Computed values

[ωB97M-V//ωB97X-D3(BJ)] gas-phase reaction Si(OCH3)3(CH2CH2CH3) + B(OH)(OSiH3)2 → Si(OCH3)2(CH2CH2CH3)(OB(OSiH3)2) + CH3OH, second reactant: a molecular model of boron's hydroxyl; surface modeled: silica: Eckart tunnelling factor κ at 100 °C for the highest TS = 1.1, Eckart tunnelling factor κ at 200 °C for the highest TS = 1, Eckart tunnelling factor κ at 300 °C for the highest TS = 1, Eckart tunnelling factor κ at 400 °C for the highest TS = 1
[HSE06 ΔSCF on r²SCAN+rVV10 geometries] hydroxyl-covered α-Al2O3(1-102) bearing 4.1 bridging and 4.1 terminal OH per nm², Si atom (in C3H9Si; bonded to 3 C, and to O of the surface) of the adsorbed product of the step O-H* + SiMe3(NMe2) → O-SiMe3* + HNMe2, coverage 0.82 per nm² (remark: its lab check passed, but had no case like this; the product may have lower forms): Si 2p3/2 binding energy (referenced to the vacuum level of the adsorbate-free surface, calibrated to one measured line) = 105.15 eV
[r²SCAN] hafnium monosilicide (Pnma, no. 62), Hf_i defect (remark: not checked against measurements; its lowest form is Hf on Si's site plus Si interstitial; a lower path may exist): migration volume along c = -1.4 Å³, harmonic TST attempt frequency (Vineyard) for hops along c = 7.0 THz, unstable-mode frequency (magnitude) at the saddle point for diffusion along [001] = 1.4 THz
[rev-vdW-DF2] CH3C(CH)CH2(a) → CH2C(CH)CH2(a) + H(a) on the Ru(10-15) facet (remark: not checked against measurements): ΔE_r (each adsorbed species calculated separately) = -0.65 eV
[r²SCAN + T-matrix and Boltzmann transport] MgO (Fm-3m), As on O's site, neutral, 1 unpaired electron, 1e20 defects/cm³, 300 K, relaxation-time approximation (remark: this method missed its lab check; leaves out scattering by the defect's spin or reorientation): frequency below which phonons contribute 50% of κ_L = 6.0 THz, Λ_ph at 50% cumulative κ_ph = 24 nm
[r²SCAN+rVV10] otherwise H-covered Si(110), band of the Si-H stretch of SiH bonded to Ge and two Si (one mode per cell) at the reacting site after the step SiH2Cl* → SiH* + HCl(g) (at two bonded surface atoms (Ge-SiH2Cl and Ge-H)), 1.3 nm² cell (remark: not checked against measurements; this method's intensities are noisy on Si and Ge, and weak ones by twofold or more; the product may have lower forms): infrared intensity I_⊥ (per cell, field perpendicular to the surface plane) = 8.8 km/mol
[ωB97M-V/SMD//B3LYP-D4] aqueous reaction in which H2O2 oxidizes SiHF2-H at its Si–H bond, 3 further explicit waters, etchant at 1 mol/L, multistep oxidation (remark: this method missed its lab check): reactant-complex free energy at 25 °C, referenced to the free reactants = 22.4 kJ mol⁻¹, Gibbs free energy of the first transition state (Si-O bond formation and H transfer) relative to the separated reactants at 25 °C = 37.1 kJ mol⁻¹, relative Gibbs energy of the intermediate adduct (25 °C, separated reactants taken as zero) = 30.9 kJ mol⁻¹, Gibbs energy of the second transition state relative to the separated reactants (Si-O forms, H-O forms, Si-H breaks, O-O breaks and H transfer, 25 °C) = 84.7 kJ/mol, Gibbs free energy of the product complex relative to the separated reactants at 25 °C = -437.8 kJ mol⁻¹
[rev-vdW-DF2] C_Si in CoSi2(110) (Co/Si-terminated, site depth 3.8 Å) (remark: this method missed its lab check on pure metals): ΔE_sub for C replacing Si, with μ(C) = E(CH4, gas) − 2 E(H2, gas) and μ(Si) = E(solid Si) per atom = 3.72 eV
[rev-vdW-DF2] reaction AlH2(iPr-amd)* → AlH2* + iPr-amd* on Al-terminated θ-CuAl2(001), iPr-amd: N,N'-diisopropylacetamidinate (remark: the barrier may be too low, as DFT didn't follow the whole path; DFT didn't follow the whole path): Al-N bond length in the transition state (breaking bond) = 2.60 Å, ν‡ (magnitude of the imaginary frequency, fixed slab) = 63 cm-1, ZPE correction to E_a,fwd = 0.02 eV
[CCSD(T)//ωB97X-D3(BJ)] gas-phase dissociative electron attachment e⁻ + Mo(O)MeCl → MoMeCl⁻ + O (remark: not checked against measurements; some of this molecule's thresholds have a large triples correction): 0 K thermochemical threshold energy = 5.21 eV
[r²SCAN+rVV10] t-phase (P42/nmc) Hf0.5Zr0.5O2 with Gd and Ce dopants on 12.5% and 6.25% of the cation sites and compensating vacancies on 3.12% of the O sublattice, stress-free, one quasi-random Hf13Zr13Gd4Ce2O62 cell (remark: the tetragonal cell is distorted, and is tetragonal only on average; nearer to cubic than to tetragonal): Born effective charge Z* of Gd (average) = 4.07 e, Born effective charge Z* of Hf (average) = 5.26 e, Born effective charge Z* of Zr (average) = 5.38 e, Born effective charge Z* of Ce (average) = 5.26 e, Born effective charge Z* of O (average) = -2.66 e
[r²SCAN] InGaZnO4 (amorphous, low density, 4.75 g/cm³), Zn atom (bonded to 4 O; 3.95 Å from the defect) at an O vacancy (charge 0; the missing O was bonded to 2 In and 1 Ga; nearest metals Ga at 1.6 Å, In at 1.8 Å, In at 2.4 Å, Ga at 3.4 Å and In at 3.6 Å) (remark: such values missed their lab check; a learned potential made the glass): C_Q(⁶⁷Zn) = -19.3 MHz, quadrupolar asymmetry = 0.54
[PBEsol ΔSCF on r²SCAN+rVV10 geometries] dried amorphous SiO2 substrate with exposed, strained silicon sites and 1.4 × 10¹⁴ free OH groups per cm², C atom (in C8H11O2Si; bonded to 3 H and O; one of 2 alike) of reacted SiPh(OMe)3 (split into C8H11O2Si (on O) and CH3O (on Si)), coverage 0.69 per nm² (remark: its lab check passed, but had no case like this; one small patch, and a learned potential made the glass; the surface is metastable, as it has a lower form; other products may be lower): C 1s binding energy (referenced to the vacuum level of the adsorbate-free surface, calibrated to one measured line) = 291.26 eV
[rev-vdW-DF2] single F dopant replacing a host atom 4.3 Å under the Rh(111) surface: height of the fluorine atom over the uppermost atoms of the pristine surface = -4.53 Å, off-site displacement of F = 0.58 Å, F–Rh nearest-neighbour distance = 2.32 Å, Bader charge of the fluorine atom = -0.65 e, maximum host-atom displacement = 0.07 Å
[binary-encounter-Bethe (BEB) theory on Hartree-Fock orbitals with an ωB97M-V threshold] gaseous AuI2, name: gold diiodide (remark: not checked against measurements; Hartree-Fock's electronic state may differ from DFT's): k_ion (Maxwellian electrons, k_BT = 2 eV) = 6.6e-16 m³/s, k_ion (Maxwellian electrons, k_BT = 3 eV) = 4.8e-15 m³/s, k_ion (Maxwellian electrons, k_BT = 5 eV) = 2.8e-14 m³/s, k_ion (Maxwellian electrons, k_BT = 10 eV) = 1.2e-13 m³/s
[HSE06 (relaxed in HSE06)] O2 interstitial in amorphous Ga-Zn oxide with a cation ratio of Ga:Zn = 1:2, at a site beside a void where it rests at charge 0 as a triplet O2 molecule, with O bonded to no metal, and O bonded to no metal (remark: a learned potential made the glass; not checked against measurements, and a related check on crystals missed; one site in one model; includes a lasting rearrangement of the glass): effective correlation energy U_eff = 0.27 eV
[rev-vdW-DF2] β-Si3N4(0001) surface terminated with 6.0 NH2 and 6.0 NH per nm², band of the wag of NH2 bonded to Si (3 modes per cell), 1.5 nm² cell (remark: not checked against measurements; less sure, as it couples to atoms that were held): infrared intensity I_⊥ (per cell, field perpendicular to the surface plane) = 7.3 km/mol
[HSE06] anatase (titanium(IV) oxide), N_O defect, charge +2, spin 1/2, about Cs symmetry, nucleus: O with 3 Ti at 1.90 to 1.98 Å, 2.69 Å from the atom with the most spin, mean of 2 alike (remark: this charge is never the stable one): p-orbital spin population in the atom's PAW sphere = 0.013 electrons
[PBEsol on r²SCAN+rVV10 geometries] TiO2 (anatase, 8 f.u. cell, 2 Sn in place of Ti), one quasi-random cell, stress-free, space group C2/m, the ideal anatase cell's axes a ≤ b (remark: this method missed its lab check): ion-clamped dielectric constant in the a direction = 6.00, ε_∞ along b = 5.83, ε^∞_cc = 5.62
[ωB97M-V//ωB97X-D3(BJ)] gas-phase dissociation GaMeCl2⁻ → GaCl2 + CH3⁻ (remark: not checked against measurements): D(0 K) = 4.29 eV
[r²SCAN] interstitial H in amorphous In-Ga-Zn oxide (In:Ga:Zn = 10:1:1), charge -1, with H bonded to In at 1.98 Å, In at 2.01 Å, and 2.44 Å from the nearest O (remark: a learned potential made the glass; this method's wavenumbers just missed their lab check): highest H vibrational frequency in the harmonic approximation = 1231 cm-1, q_Bader(H) = -0.48 e
[PBEsol (partly with r²SCAN force constants) + T-matrix and Boltzmann transport] monoclinic gallium sesquioxide, P_Ga defect, tetrahedral Ga site, charge +2, no free-carrier scattering, 1e20 defects/cm³, averaged over directions (remark: the same calculation in r2SCAN missed its lab check on dopants that give free carriers): lattice thermal conductivity κ_L at room temperature in the mass-only approximation for defect scattering = 16.5 W/(m K)
[CCSD(T)//ωB97X-D3(BJ)] gas-phase dissociation MeCN → CH2CN + H, parent molecule: acetonitrile (remark: not checked against measurements): 0 K bond dissociation energy = 4.09 eV
[optB88-vdW//rev-vdW-DF2] MoO2Cl2* → MoOCl2* + O* on Mo(110) precovered with 10.7 O/nm², 1.12 nm² cell (remark: the same calculation in rev-vdW-DF2 missed its lab check on clean surfaces' barriers; the layer rearranges into a higher form than its reference, and a lower one may exist; an adsorbed state may be short-lived; it may split as it lands; the layer has a lower arrangement that the search missed; the barrier may be far too high, as the path may not begin at the reactant's lowest pose): transition-state energy relative to the adsorbed reactant = 0.56 eV
[transition-state theory on optB88-vdW//r²SCAN+rVV10] bare TiN(100), bis(tert-butylimido)bis(dimethylamido)molybdenum adsorbed on a full inhibitor layer of butylphosphonic acid (bound by BuPO3H2 → PC4H10O3* + ½ H2; 5.6 per nm²), 1.78 nm² cell (remark: not checked against measurements; its electronic state is in doubt; with estimated vibrations): log10 k_des (k_des in s⁻¹) for desorption of the intact molecule at 150 °C = 11.3, log10 k_des (k_des in s⁻¹) for desorption of the intact molecule at 250 °C = 12.9
[r²SCAN+rVV10] hydroxylated monoclinic ZrO2 (-111) facet with 4.5 μ-OH groups per nm², surface O atom (bonded to H and 2 Zr, and to Hf of the adsorbate; 0.2 Å below the adsorbate-free surface's top heavy atom) beside the adsorbed product of the step O-HfCl3* + H2O → O-HfCl2(OH)* + HCl (earlier: HfCl4 binds at O-H and loses Cl as HCl), coverage 0.75 per nm² (remark: the product may have lower forms): internuclear distance of the oxygen-hydrogen bond = 0.97 Å, minimum O–Zr bond length = 2.30 Å, maximum O–Zr bond length = 2.43 Å, distance from surface O to the bonded Hf atom of the adsorbate = 2.24 Å
[TASK on r²SCAN geometries] P42/mnm phase of SnO2 containing 1.7×10²¹ antimony atoms per cm³ in place of 6.25% of its tin atoms, periodic array of neutral dopants, at the undoped r2SCAN lattice, no spin-orbit coupling (remark: the same calculation in HSE06 missed its lab check): computed carrier-induced bandgap shift at matched electron density (undoped host, uniform neutralising background) = -0.030 eV, optical gap widening in a charged cell of the undoped host with as many extra electrons and a uniform positive background = 1.717 eV, optical effective mass of the undoped host with the same number of electrons added in a jellium background = 0.456 m₀, unscreened free-carrier plasma energy of the undoped crystal with as many electrons and a uniform neutralising background = 2.28 eV
[LC-ωPBE-D3(BJ)/SMD//B3LYP-D4 with no outer waters] aqueous conversion of [Hf(HO2)(O2)(OH)3(H2O)]²⁻ (distorted pentagonal bipyramidal, singlet, ligand bound by 3 O, protonated at O) to [Hf(HO2)2(OH)4]²⁻ (octahedral, singlet, ligand bound by 2 O, protonated at O ×2), balanced by liquid water; ligand, in any protonation state: peroxide (remark: not checked against measurements): standard Gibbs energy change at 25 °C = -2.7 kJ mol⁻¹
[ωB97M-V/SMD//B3LYP-D4] Ga–O bond scission in Ga(OH)2(H2O)–OZn(OH)(H2O)2 (cluster model of In-, Ga-, Zn- or Sn-based oxides like IGZO or ITO) by HF in water, 3 further explicit waters, etchant at 1 mol/L, a path on which the metal first binds the new group (remark: this method missed its lab check; the change with temperature is unreliable; the metal has fewer neighbors than in many solids, so may react far more easily than its film; the metal may hold too few waters; ωB97M-V's barriers on metals are below measured ones; forms with a further bridge, which can be much lower, were left out): Gibbs free energy of activation ΔG‡ at 80 °C for the greatest climb from the reactants or any previously reached minimum = 25.5 kJ mol⁻¹, log10 k (Eyring, per bond, k in s⁻¹, 80 °C, 1 M etchant) = 9.1
[HISS] •C≡Si3 center with F added close to the SiO2/4H-SiC{0001} interface of model 3, 0.9 Å into the 4H-SiC from interface 2, the C face, (000-1), of 4H-SiC against SiO2 (remark: one site in one model; the site was built around H, so may be tight; a lower structure may be missing; not checked against measurements): passivation energy (negative if exothermic) relative to molecular F2, for E_F at the 4H-SiC mid-gap = -3.36 eV, passivation reaction energy (negative if exothermic) from HF, releasing 1/2 H2 (Fermi level at mid-gap of 4H-SiC) = -0.32 eV
[r²SCAN + transition-state theory with a kT/h prefactor] Ge dangling bond with three Ge back-bonds in the near-interface region of Ge(001) covered by GeO2, 1.5 Å into the Ge from interface 2, total charge 0, reaction: Ge• + H2 → Ge-H + H (remark: one path at one site in one model; the released atom ends up bonded, not free; the reactants have a lower arrangement; not checked against measurements): log10 of the ZPE-corrected forward rate constant in s⁻¹ at 125 °C = 4.6, log10 of the ZPE-corrected forward rate constant in s⁻¹ at 400 °C = 8.2
[ωB97M-V/C-PCM//B3LYP-D4] aqueous cleavage of the Ge-Cl bond of Ge(OH)3-Cl by H2O2 (keeping its O-O bond), 3 further explicit waters, etchant at 1 mol/L, associative path (remark: this method missed its lab check): Gibbs free energy of activation ΔG‡ at 25 °C for the greatest climb from the reactants or any previously reached minimum = 46.6 kJ mol⁻¹, log10 k (Eyring, per bond, k in s⁻¹, 25 °C, 1 M etchant) = 4.6